[r2SCAN+U+rVV10] Cl6CsHoMn (P312): site-projected moment m(Mn), neglecting 4f moments = 4.50 μB
[r2SCAN] Nd3O4Se3V (Pm): site-projected moment m(V), neglecting 4f moments = 1.50 μB
[r2SCAN] O12RuSm6 (R-3): site-projected moment m(Ru), neglecting 4f moments = 1.10 μB
[r2SCAN+rVV10] Er6MnTe2 (P-62m): site-projected moment m(Mn), neglecting 4f moments = 3.33 μB
[r2SCAN+rVV10] K2Nd2PaSe6 (C2/m): site-projected moment m(Pa), neglecting 4f moments = 0.96 μB
[r2SCAN+U] Dy2MnNiO6 double perovskite: site-projected moment m(Ni), neglecting 4f moments = 1.65 μB, site-projected moment m(Mn), neglecting 4f moments = 2.70 μB
[r2SCAN+U] NdCoB5O10 (P21/c): site-projected moment m(Co), neglecting 4f moments = 2.63 μB
[r2SCAN] Fe2Si2Tb (I4/mmm): site-projected moment m(Fe), neglecting 4f moments = 2.61 μB, site-projected moment m(Si), neglecting 4f moments = -0.06 μB
[r2SCAN] Pr2Nd3PuN6 (C2/m): site-projected moment m(Pu), neglecting 4f moments = 3.96 μB
[r2SCAN] FeHoSi (P4/nmm): site-projected moment m(Ho), neglecting 4f moments = 0.09 μB, site-projected moment m(Fe), neglecting 4f moments = 2.76 μB, site-projected moment m(Si), neglecting 4f moments = -0.04 μB
[r2SCAN+U] Pr3Fe5O12 (Ia-3d): site-projected moment m(O), neglecting 4f moments = 0.07 μB
[r2SCAN+U] quadruple perovskite Cu3Mn4O12Sm (Im-3): site-projected moment m(Cu), neglecting 4f moments = -0.67 μB, site-projected moment m(Mn), neglecting 4f moments = 2.88 μB, site-projected moment m(O), neglecting 4f moments = -0.09 μB
[r2SCAN+U] DyNiO3 (Pnma): site-projected moment m(Ni), neglecting 4f moments = 1.15 μB
[r2SCAN+U] Sr2ErMoO6 (P21/c): site-projected moment m(Mo), neglecting 4f moments = 0.54 μB
[r2SCAN] Nd4FeOS6 (P63mc): site-projected moment m(Fe), neglecting 4f moments = 3.40 μB
[r2SCAN] B4CuO10Tm2 (P21/c): site-projected moment m(Cu), neglecting 4f moments = 0.68 μB
[r2SCAN] ErO6ReSr2 (Fm-3m): site-projected moment m(Re), neglecting 4f moments = 0.91 μB, site-projected moment m(O), neglecting 4f moments = 0.03 μB
[r2SCAN] AuDyNi4 (F-43m): site-projected moment m(Dy), neglecting 4f moments = -0.06 μB, site-projected moment m(Ni), neglecting 4f moments = 0.42 μB
[r2SCAN] Nd2S5U (Pnma): site-projected moment m(U), neglecting 4f moments = 1.86 μB
[r2SCAN+U] DyCrO4 (I4122): site-projected moment m(Cr), neglecting 4f moments = 0.80 μB
[r2SCAN+rVV10] Rb2Nd2PaS6 (C2/m): site-projected moment m(Pa), neglecting 4f moments = 0.89 μB
[r2SCAN+U] MnNd2NiO6 double perovskite: site-projected moment m(Ni), neglecting 4f moments = 1.65 μB, site-projected moment m(Mn), neglecting 4f moments = 2.73 μB
[r2SCAN+U] CuH3O7STb (Pnma): site-projected moment m(Cu), neglecting 4f moments = 0.73 μB
[r2SCAN+U] holmium nickelate (Pnma): site-projected moment m(Ni), neglecting 4f moments = 1.14 μB